DFT results

Compound; Space group; System; Method; Remark; Result
1T-hafnium disulfide; -; ε = +2% along [112̄0], all other strain components zero; PBE+D3(BJ); -; lowest optical phonon frequency at Γ (imaginary shown as negative) 145.8 cm⁻¹
zinc-blende ZnS; F-43m; +0.75% shear strain between [001] and [110]; PET-MAD-S 1.6 (machine-learned potential); -; lowest optical phonon frequency at Γ (imaginary shown as negative) 276.2 cm⁻¹
lead zirconate; P4mm, #99; -; WC; -; lowest optical phonon frequency at Γ (imaginary shown as negative) -40.30 cm⁻¹
KBiNb₂O₆; Fm3̄m, #225; -; MACE-MPA-0 (machine-learned potential); -; lowest optical phonon frequency at Γ (imaginary shown as negative) -132.2 cm⁻¹
germanium monosulfide; -; 2D slab, uniaxial strain εyy = +2.4%, y in-plane and ⊥ shortest lattice vector; PET-OMAD-S (machine-learned potential); -; lowest optical phonon frequency at Γ (imaginary shown as negative) 91.43 cm⁻¹
Mg₅Co₉As₇; P6̄, #174; -; PET-OMat-S (machine-learned potential); -; lowest optical phonon frequency at Γ (imaginary shown as negative) 72.83 cm⁻¹
Th₂AsPTe₂; P4̄m2, #115; -; SevenNet-0 (machine-learned potential); -; lowest optical phonon frequency at Γ (imaginary shown as negative) -63.59 cm⁻¹
Ce2Ru3Pt3B4; P6/mmm; -; PET-OMat-S (machine-learned potential); -; lowest optical phonon frequency at Γ (imaginary shown as negative) 61.81 cm⁻¹
SnCSi₁₄; P4̄2m, #111; -; PET-OMat-S (machine-learned potential); -; lowest optical phonon frequency at Γ (imaginary shown as negative) 84.75 cm⁻¹
Ge3Si; R3m; -; GGA-PBE; -; lowest optical phonon frequency at Γ (imaginary shown as negative) 65.75 cm⁻¹
TeSe; P3₂21, #154; -1.6% (0001) biaxial strain; DFT-LDA; -; lowest optical phonon frequency at Γ (imaginary shown as negative) 43.95 cm⁻¹
MoCrO₅S; Pm, #6; -1.5% (001) biaxial strain; PBE+D3(BJ); -; lowest optical phonon frequency at Γ (imaginary shown as negative) 32.75 cm⁻¹
Na₂HgO₂; I4/mmm, #139; applied [100]–[001] shear of +3.6%; DFT-LDA; doubtful; lowest optical phonon frequency at Γ (imaginary shown as negative) 105.7 cm⁻¹
CuBiO2; R-3m; -; DFT-LDA; -; lowest optical phonon frequency at Γ (imaginary shown as negative) -94.11 cm⁻¹
rubidium magnesium fluoride; Pm3̄m, #221; lattice parameters set to CsMgF₃ values; GGA-PBE; -; "lowest optical phonon frequency at Γ (imaginary shown as negative) 111.7 cm⁻¹; average electronic part of the relative permittivity 2.137; long-wavelength index of refraction (isotropic average) 1.462; ne − no 0.000"
ordered Cd₀.₅Hg₀.₅Te; P3m1, #156; -0.5% uniaxial deformation along [112̄0]; GGA-PBEsol; -; lowest optical phonon frequency at Γ (imaginary shown as negative) 22.11 cm⁻¹
RuIrGeSi; P4mm; -0.5% biaxial strain in the (001) plane; SevenNet-l3i5 (machine-learned potential); -; lowest optical phonon frequency at Γ (imaginary shown as negative) -41.99 cm⁻¹
CsLuC₂O₆; C2/c, #15; -; GGA-PBEsol; -; "lowest optical phonon frequency at Γ (imaginary shown as negative) 32.18 cm⁻¹; average electronic part of the relative permittivity 2.851; long-wavelength index of refraction (isotropic average) 1.688"
ordered Mg₀.₅Zn₀.₅O; P4/mmm, #123; +2% uniaxial deformation along [100]; PET-OMAD-S (machine-learned potential); -; lowest optical phonon frequency at Γ (imaginary shown as negative) 178.5 cm⁻¹
La₂Ag₂Ge₃O₁₀; I4/mmm, #139; -; MACE-MPA-0+D3(BJ) (machine-learned potential); -; lowest optical phonon frequency at Γ (imaginary shown as negative) 31.85 cm⁻¹
YPbPS; P4/mmm, #123; -1.2% (001) biaxial strain; SevenNet-0 (machine-learned potential); -; lowest optical phonon frequency at Γ (imaginary shown as negative) 52.39 cm⁻¹
Pb₃Ti₂SnO₉; Cm, #8; -; MACE-MPA-0 (machine-learned potential); -; lowest optical phonon frequency at Γ (imaginary shown as negative) 40.44 cm⁻¹
ZrSnCl₈; P2, #3; -; PET-OMAD-S+D3(BJ) (machine-learned potential); -; lowest optical phonon frequency at Γ (imaginary shown as negative) 45.58 cm⁻¹
tantalum carbide; P6̄m2, #187; lattice parameters set to TaN values; PET-MAD-S 1.6 (machine-learned potential); -; lowest optical phonon frequency at Γ (imaginary shown as negative) 460.9 cm⁻¹
B₄P₃N; P4̄3m, #215; -; GGA-PBE; -; "lowest optical phonon frequency at Γ (imaginary shown as negative) 333.2 cm⁻¹; ne − no 0.000"
L12 Au₃Cu; -; -; EAM (force field); -; lowest optical phonon frequency at Γ (imaginary shown as negative) 83.38 cm⁻¹
MoS2; -; sheet, +1.6% biaxial strain in its plane; GGA-PBEsol; -; lowest optical phonon frequency at Γ (imaginary shown as negative) 280.5 cm⁻¹
ordered Sn₀.₁₂₅Si₀.₈₇₅; P4̄3m, #215; +1% (001) biaxial strain; GFN1-xTB (tight binding); -; lowest optical phonon frequency at Γ (imaginary shown as negative) 74.09 cm⁻¹
GaSbSe₂Te; -; 2D slab; PET-MAD-S 1.6 (machine-learned potential); -; lowest optical phonon frequency at Γ (imaginary shown as negative) -30.31 cm⁻¹
wurtzite zinc oxide; P6₃mc, #186; -2% uniaxial deformation along [112̄0]; PET-MAD-S 1.6 (machine-learned potential); -; lowest optical phonon frequency at Γ (imaginary shown as negative) 89.87 cm⁻¹
Cu2InGaO4; P-3m1; -2.4% biaxial strain in the (0001) plane; GGA-PBE; -; lowest optical phonon frequency at Γ (imaginary shown as negative) 44.77 cm⁻¹
ordered Hf₀.₅Zr₀.₅S₀.₅Se₁.₅; P3m1, #156; -; PBE+D3(BJ); -; lowest optical phonon frequency at Γ (imaginary shown as negative) 27.21 cm⁻¹